[r2SCAN] monoclinic Ce-Pd-Sn compound CePd2Sn2 [#11], (0 0 1) face: surface energy = 1.23 J/m²
[r2SCAN+rVV10] rhombohedral ordered PbTe0.5Se0.5 [#166], (10-14) face: surface energy = 0.36 J/m²